r²SCAN+rVV10 run on cubic GeTe(100) on a hexagonal WSe₂(0001) substrate, lattice match 2 finished: work of separation = 0.375 J/m², shortest distance across = 3.68 Å, interface dipole = -0.0287 eV
r²SCAN+rVV10 run on I4/mmm WSi2(110) on P4/mmm CoPt(101) finished: work of separation = 4.34 J/m², shortest distance across = 2.46 Å, contact potential = -0.831 eV
r²SCAN+rVV10 run on cubic BeSe(110) on a rhombohedral Sb₂Te₃(0001) substrate finished: work of separation = 0.235 J/m², shortest distance across = 3.68 Å, interface dipole = 0.0544 eV
r²SCAN+rVV10 run on P63/mmc La(0001) on F-43m BAs(111)B, fit 2 (remark: this method failed a lab check: work of separation) finished: work of separation = 2.61 J/m²
r²SCAN+rVV10 run on cubic CoSi₂(110) on a body-centered cubic Mo(110) substrate, lattice match 3 finished: work of separation = 4.65 J/m², shortest distance across = 2.51 Å, contact potential = 0.308 eV
r²SCAN+rVV10 run on orthorhombic ScGe(010) on a cubic ScPtSb(110) substrate, lattice match 2 (remark: this method failed a lab check: work of separation) finished: work of separation = 1.76 J/m²
r²SCAN+rVV10 run on hexagonal ZnO(101̄0) on a rhombohedral AgScO₂(112̄0) substrate, lattice match 3 finished: work of separation = 1.90 J/m², shortest distance across = 1.98 Å, interface dipole = 1.27 eV
r²SCAN+rVV10 run on tetragonal TiGa₃(101) on an orthorhombic FeAl₆(001) substrate, lattice match 2 finished: work of separation = 2.83 J/m², shortest distance across = 2.34 Å, contact potential = -0.0190 eV
r²SCAN+rVV10 run on tetragonal Ti₂N(110) on a cubic spinel ZnAl₂S₄(111) substrate (remark: this method failed a lab check: work of separation) finished: work of separation = 2.83 J/m²
r²SCAN+rVV10 run on B32 LiGa(100) on a cubic ScPt(110) substrate finished: work of separation = 1.85 J/m², shortest distance across = 2.49 Å, contact potential = 0.0879 eV
r²SCAN+rVV10 run on trigonal MgBe₂N₂(0001) on a rhombohedral CaCO₃(0001) substrate finished: work of separation = 0.655 J/m², shortest distance across = 1.81 Å, interface dipole = 0.185 eV
r²SCAN+rVV10 run on body-centered cubic Li(100) on a cubic AlP(100) substrate (remark: this method failed a lab check: work of separation) finished: work of separation = 2.03 J/m²
r²SCAN+rVV10 run on hexagonal YSi₂(101̄0) on a cubic YP(100) substrate finished: work of separation = 1.06 J/m², shortest distance across = 2.85 Å, contact potential = 0.493 eV
r²SCAN+rVV10 run on face-centered cubic Pt(100) on a cubic TbHg(100) substrate finished: work of separation = 5.29 J/m², shortest distance across = 2.55 Å, contact potential = 2.43 eV
r²SCAN+rVV10 run on tetragonal Hf₃Te₂(001) on a tetragonal HfH₂(101) substrate, lattice match 2 finished: work of separation = 0.592 J/m², shortest distance across = 2.66 Å, contact potential = 0.304 eV
r²SCAN+rVV10 run on Nowotny–Juza LiZnP(110) on a pyroxene-type BiGaO₃(001) substrate finished: work of separation = 1.04 J/m², shortest distance across = 1.85 Å, interface dipole = -0.293 eV
r²SCAN+rVV10 run on orthorhombic InS(101) on a tetragonal CuAlS₂(101) substrate, lattice match 2 finished: work of separation = 0.517 J/m², shortest distance across = 2.29 Å, interface dipole = -0.462 eV
r²SCAN+rVV10 run on cubic ZnTe(110) on a MoSi2-type OsAl₂(001) substrate, lattice match 2 finished: work of separation = 1.10 J/m², shortest distance across = 2.47 Å, interface dipole = 1.46 eV
r²SCAN+rVV10 run on rhombohedral Sb₂Te₃(0001) on a trigonal Ge₂Sb₂Te₅(0001) substrate finished: work of separation = 0.339 J/m², shortest distance across = 3.89 Å, interface dipole = 0.0154 eV
r²SCAN+rVV10 run on bct In(101) on a 413 MAX phase AlTi₄N₃(0001) substrate finished: work of separation = 3.10 J/m², shortest distance across = 2.81 Å, contact potential = -0.934 eV
r²SCAN+rVV10 run on rhombohedral Ni₃C(112̄3) on a hexagonal Ru(101̄1) substrate finished: work of separation = 5.48 J/m², shortest distance across = 1.99 Å, contact potential = 0.279 eV
r²SCAN+rVV10 run on cubic RbI(100) on a t-HfO₂(100) substrate, lattice match 2 finished: work of separation = 0.654 J/m², shortest distance across = 2.88 Å, interface dipole = -0.373 eV
r²SCAN+rVV10 run on rhombohedral SnSb₂Te₄(0001) on a cubic ThO₂(111) substrate finished: work of separation = 0.324 J/m², shortest distance across = 3.07 Å, interface dipole = 0.105 eV
r²SCAN+rVV10 run on bct In(110) on a Chevrel-phase Mo₃Te₄(101̄1) substrate finished: work of separation = 0.885 J/m², shortest distance across = 2.94 Å, contact potential = -0.973 eV